First-principles data

Calculations on an O atom (bonded to 1 In and 3 Zn; 2.77 Å from the defect) at interstitial H (charge -1; as a hydroxyl; nearest metals Zn at 2.3 Å, Zn at 2.4 Å, In at 2.7 Å, Zn at 2.7 Å and Zn at 2.8 Å) in amorphous In-Zn oxide (In:Zn = 1:3) with LAK on r2SCAN geometries (remark: such values missed their lab check; a learned potential made the glass; it may ionize in a larger cell; metals trap two of the electrons, and in HSE06 such forms are almost never as stable as charge +1) yield a quadrupole coupling C_Q of ¹⁷O of 3.04 MHz.

Calculations on Co$_\text{Si}$ in CoSi (space group P2$_1$3) with RPBE + defect scattering theory (remark: not checked against measurements; only the initial slope, as a whole at.% may add far less; the functionals differ widely) yield a residual resistivity in the dilute limit of 165 μΩ cm per at.%.

With CCSD(T)//PBE0-D3(BJ), we obtain for the gas-phase reaction SnMe3(NHtBu) → SnMe3(NH2) + Me2C=CH2 (remark: not checked against measurements) an activation enthalpy at 298 K (one step) of 267.4 kJ/mol.

With DFT-PBEsol, we obtain for HfO$_2$:Yb (12.5 cat%) in the monoclinic P21/c phase with compensating V_O on 3.12% of sites (no applied stress, one SQS realization with cell contents Hf$_{28}$Yb$_4$O$_{62}$) (remark: not checked against measurements) a shortest edge of the pseudocubic cell of 5.150 Å, a middle edge of the pseudocubic cell of 5.183 Å and a longest edge of the pseudocubic cell of 5.305 Å.

Calculations on [In(CH$_3$S)(H$_2$O)$_5$]²⁺(aq) (distorted octahedral, singlet, ligand bound by 1 thiol S; ligand, in any protonation state: methanethiolate) with B3LYP-D4/C-PCM with no outer waters yield a highest harmonic wavenumber of 3804 cm-1.

Calculations on the gas-phase reaction SiH2Br2 + NH3 → SiH2Br(NH2) + HBr with ωB97M-V//PBE0-D3(BJ) in PySCF yield a reaction enthalpy at 298 K of 20.5 kJ/mol.

With DFT (r2SCAN), we obtain for N on O's site in amorphous In-Ga-Zn oxide (In:Ga:Zn = 1:4:1) (charge 0, with N bonded to Ga at 1.85 Å, Ga at 1.86 Å, Ga at 2.00 Å) (remark: a learned potential made the glass) a Bader charge of that N of -1.14 e.

With HISS, we obtain for Mo$_\text{i}$ in m-HfO$_2$ (M$_{tot}$ = 1 μ_B at q = +1, M$_{tot}$ = 0 μ_B at q = 0) (remark: the spin is unsure; such values missed their lab check) a vertical emission energy if radiative (electron capture at charge +1) of 0.51 eV and a vertical photoionization energy (electron release from charge 0) of 2.22 eV.

Calculations on the aqueous oxidation of the Si-Si bond of Si(OSiH3)(SiH3)(OH)-SiH3 (a cluster model of silicon with oxygen) by peracetic acid (3 additional explicit water molecules, 1 M etchant, stepwise oxidation) with PBE0-D3(BJ)/SMD//B3LYP-D4 (remark: this method missed its lab check) yield a Gibbs energy of the reactant complex relative to the separated reactants (25 °C) of 18.6 kJ/mol, a Gibbs energy of the first transition state relative to the separated reactants (Si-O forms and 3 H transfers, 25 °C) of 66.8 kJ/mol, a Gibbs energy of the intermediate relative to the separated reactants (adduct, 25 °C) of 52.8 kJ/mol, a Gibbs energy of the second transition state relative to the separated reactants (Si-O forms, Si-Si breaks, O-O breaks and 2 H transfers, 25 °C) of 72.5 kJ/mol and a Gibbs energy of the product complex relative to the separated reactants (25 °C) of -508.8 kJ/mol.

With r2SCAN+rVV10, we obtain for polar orthorhombic (Pca21) HfO2 with Al on 6.25% of the cation sites and compensating vacancies on 1.56% of the O sites ((001) film at +2% biaxial strain, one quasi-random Hf30Al2O63 cell, lowest unconstrained path found for polarization reversal in 32 formula units) a volume per cation site (at the transition state) of 33.97 Å³ and a calculated band gap (at the transition state) of 4.02 eV.

Calculations on SiF4 adsorbed on Si-terminated NiSi2(111) with optB88-vdW//rev-vdW-DF2 (remark: the same calculation in rev-vdW-DF2 missed its lab check on binding energies) yield a harmonic free energy of adsorption at 10 Pa (200 °C) of 0.80 eV, a harmonic free energy of adsorption at 10 Pa (300 °C) of 1.01 eV and a harmonic free energy of adsorption at 10 Pa (400 °C) of 1.21 eV.

Calculations on the gas-phase dissociative electron attachment e⁻ + SiH2(OMe)2 → SiH2(OMe)⁻ + OCH3 with r2SCAN-D4//ωB97X-D3(BJ) (remark: not checked against measurements) yield a thermochemical threshold energy at 0 K of 3.52 eV.

With r2SCAN+rVV10, we obtain for rutile TiO2 with 1 Al for Ti and 1 P for Ti in 8 formula units (lowest arrangement found, stress-free, space group P1) (remark: not checked against measurements) a share of O in the valence band edge of 0.96, a share of Ti in the conduction band edge of 0.92 and a share of O in the conduction band edge of 0.07.

With r2SCAN with HSE06 band edges, we obtain for As$_\text{Al}$ in wurtzite AlN (space group P6$_3$mc) a highest stable charge of 2 e and a lowest stable charge of -2 e.

With scalar-relativistic CCSD(T), we obtain for an isolated H⁰–La⁰ atom pair (classical trajectories on the repulsive branch of the lowest potential curve found, at the stated c.m. energy) (remark: not checked against measurements) a momentum-transfer cross section (at 100 eV) of 1.36 Å², a momentum-transfer cross section (at 300 eV) of 0.621 Å² and a momentum-transfer cross section (at 1000 eV) of 0.224 Å².

Calculations on Ti$_\text{i}$ in beta-SiC with DD-RSH-CAM (remark: a lower state may be missing; less sure for a partly filled d or f shell; this method missed its lab check) yield a transition level above valence band (+4/+3) of 0.92 eV, a transition level below conduction band (+4/+3) of 1.52 eV, a transition level above valence band (+3/+2) of 1.34 eV, a transition level below conduction band (+3/+2) of 1.11 eV, a transition level above valence band (+2/+1) of 1.78 eV and a transition level below conduction band (+2/+1) of 0.67 eV.

Calculations on D019 ZrNi3 (space group P63/mmc) (r2SCAN structure) with hybrid DFT (HSE06) yield a product ρλ of resistivity and mean free path (constant mean free path, along a) of 44.1 ×10⁻¹⁶ Ω m², a product ρλ of resistivity and mean free path (constant mean free path, along c) of 13.6 ×10⁻¹⁶ Ω m² and a product ρλ of resistivity and mean free path (constant mean free path, from the conductivity's mean over directions) of 25.2 ×10⁻¹⁶ Ω m².

With detailed balance with unit sticking on RPBE//rev-vdW-DF2, we obtain for O$_2$ adsorbed on the Ni/Si termination of NiSi(111) (remark: the same calculation in rev-vdW-DF2 missed its lab check on binding energies) a log10 of the desorption rate constant in s⁻¹ (200 °C) of -9.7, a log10 of the desorption rate constant in s⁻¹ (300 °C) of -5.2 and a log10 of the desorption rate constant in s⁻¹ (400 °C) of -2.0.

Calculations on the reaction TiHF3* → TiF3* + H* on Al-terminated Al3Ti(110) with r2SCAN+rVV10//rev-vdW-DF2 (remark: the same calculation in rev-vdW-DF2 missed its lab check) yield an activation barrier from the adsorbed reactant of 0.94 eV.

With DFT (LDA), we obtain for wurtzite-structure GaN with 6.25% cation-site occupancy by germanium and 2.08% charge-compensating metal-site vacancies (σ = 0, Ga$_{44}$Ge$_3$N$_{48}$ SQS (one configuration), homogeneous P reversal, wurtzite → h-BN-like → inverted wurtzite) (remark: the same calculation in r2SCAN+rVV10 missed its lab check; real films switch at far lower fields) an intrinsic coercive field from the path's steepest slope (forward) of 38.9 MV/cm and an intrinsic coercive field from the path's steepest slope (backward) of 38.8 MV/cm.

With binary-encounter-Bethe (BEB) theory on Hartree-Fock orbitals with an ωB97M-V threshold, we obtain for gaseous InCl2(AsH3) (name: (arsine)dichloroindium) (remark: not checked against measurements) a total electron-impact ionization cross section at 10 eV of 0.267 Å², a total electron-impact ionization cross section at 12 eV of 0.690 Å², a total electron-impact ionization cross section at 15 eV of 2.76 Å², a total electron-impact ionization cross section at 20 eV of 6.57 Å², a total electron-impact ionization cross section at 30 eV of 11.1 Å² and a total electron-impact ionization cross section at 50 eV of 14.6 Å².

With RPBE on r2SCAN+rVV10 geometries, we obtain for one Cu atom on free-standing monolayer 1T-SnS2 with two S vacancies, one in each face and as close as they can be (remark: not checked against measurements) a barrier to pass through the sheet from where it lands of 0.86 eV.

With ωB97M-V//r2SCAN+rVV10, we obtain for the ligand transfer F* + BCl3 → Cl* + BFCl2, which hands Cl to a top Al atom (originally bonded to 5 F) on five-coordinate site of α-AlF$_3$(01$\bar{1}$2) (1.92 nm² supercell) (remark: r2SCAN+rVV10 missed its lab check on barriers; a lower path may exist; the ligand ends on another atom; the saddle may be that of another motion) an overall barrier (largest rise from any state to a later one, desorption included) of 0.77 eV.

With r2SCAN+rVV10//rev-vdW-DF2, we obtain for the reaction Ir(C2H4)2(acac)* → Ir(CH3C(O)CC(CH3)O)(C2H4)2* + H* on Ir(111) (acac: acetylacetonate) (remark: this method puts whole depositions too far uphill) a reaction energy (each species adsorbed separately) of -0.51 eV.

Calculations on gaseous CrO2(OH) (name: hydroxodioxochromium) with B2GP-PLYP-D3(BJ)//ωB97X-D3(BJ) (remark: not checked against measurements; the double hybrid and the other functionals disagree; spin-contaminated) yield a vertical ionization energy of 7.26 eV, an adiabatic ionization energy of 7.15 eV, a vertical electron affinity of 3.21 eV and an adiabatic electron affinity of 3.88 eV.

Calculations on the reaction [C4H9O3P]H* + RuCp2 → [C4H9O3P]Ru(C5H5)* + CpH (RuCp2 = bis(cyclopentadienyl)ruthenium) at a full inhibitor layer of butylphosphonic acid (bound by BuPO3H2 + OH* → PC4H10O3* + H2O; 0.7 per nm²) on methylated amorphous SiO2 (a model of SiOCH), with 2.8 Si-CH3 and 1.4 OH per nm² (1.45 nm² cell, gas at 10 Pa) with transition-state theory on rev-vdW-DF2//r2SCAN+rVV10 (remark: not checked against measurements; one patch of a glass that a learned potential made; the slab may have a lower form; with estimated vibrations) yield a Arrhenius activation energy of the reaction from the adsorbed state (250 °C) of 1.93 eV, a log10 of the rate constant of the reaction from the adsorbed state in s⁻¹ (250 °C) of -6.6, a log10 of the reverse rate constant in s⁻¹ (250 °C) of 5.7, a Arrhenius activation energy of desorption of the gaseous product (250 °C) of 1.18 eV, a log10 of the rate constant of desorption of the gaseous product in s⁻¹ (250 °C) of 7.3 and a log10 of the reaction probability per collision (250 °C) of -17.6.

With scalar-relativistic r2SCAN, we obtain for an isolated Ru⁰–Pb⁰ atom pair (most stable electronic state found within the spin-unrestricted approach) an expectation value of S² (0.9 Å apart) of 0.00, an expectation value of S² (1 Å apart) of 2.01, an expectation value of S² (1.1 Å apart) of 2.01, an expectation value of S² (1.2 Å apart) of 2.01, an expectation value of S² (1.3 Å apart) of 0.00 and an expectation value of S² (1.4 Å apart) of 0.00.

Calculations on the I2-type BSF on (0001) in Zr (space group P6$_3$/mmc) (stretched by 3% perpendicular to the plane, with the work term for that constant stress included) with RPBE on r2SCAN geometries (remark: not checked against measurements) yield a fault energy of 215 mJ/m².

With RPBE, we obtain for C at the coincidence interface of Cu(111) with Ru(0001) (one solute atom per 0.72 nm², matched at 13:12 surface cells, rotated by 16.1°, Ru strained by -2.7% and -2.7%) (remark: not checked against measurements; an idealized interface, with no sites tried inside the Ru) a segregation energy from an interstitial site in bulk Cu (negative if bound) (most stable site) of -2.04 eV.

With ωB97M-V//PBE0-D3(BJ), we obtain for the gas-phase reaction CF2CCHCCF → CFCCHCCF + F (remark: not checked against measurements) a reaction enthalpy at 298 K of 460.9 kJ/mol.

With ωB97M-V//r2SCAN+rVV10, we obtain for atomic H adsorbed on bare MgO(100) (coverage 0.71 per nm²) (remark: not checked against measurements) an adsorption energy (negative if bound) of -0.42 eV and an adsorption energy (against half a free H2 molecule) of 1.93 eV.

Calculations on wurtzite AlN with Ca on 8.33% of the cation sites and Zr on 8.33% of the cation sites ((0001) film at +3% biaxial strain, one quasi-random Al40Ca4Zr4N48 cell) with r2SCAN+rVV10 yield an effective coordination number of N of 3.7 and a mean bond length of N of 1.944 Å.